Computed values

compound  space group  system  functional  remark  result
MgCd2ZnO4  P3m1  -  revPBE  -  CBM effective mass 0.13 m_e
rhombohedral GaInSe₂Te  R3m  -  PBE+D3(BJ)  -  ΔHf -0.4 eV atom⁻¹
Al2AsSb  P-4m2  -2% uniaxial strain along [110]  GGA-PBEsol  -  strain energy 1.973 meV/atom; uniaxial stress (tension positive) -1.186 GPa
Gd3AlC  Pm-3m  +1% biaxial strain in the (001) plane  revPBE  -  magnetic moment per atom 4.3 μ_B/atom
Pt5RuGe2Si  Pm  +2% biaxial strain in the (100) plane, other dimensions held  GGA-PBE  -  N(E) within ~0.2 eV of EF 0.521 states/eV per atom; strain energy 11.83 meV/atom; ⟨σ∥⟩ (tension positive) 6.518 GPa
orthorhombic W₃Ta₂Ge₂Si₈  Fmm2  (001)-plane biaxial strain: +2%  r2SCAN+SOC  -  N(E) within ~0.4 eV of EF 0.239 states/eV per atom
orthorhombic WTaO₄  Pmn2₁  -  GGA-PBE  -  calculated band gap 0.0 eV
HfVN2  P4/mmm  no spin  r2SCAN+rVV10  doubtful: it includes the strain energy of another functional's geometry  relative energy vs. FM start 404.9 meV per V atom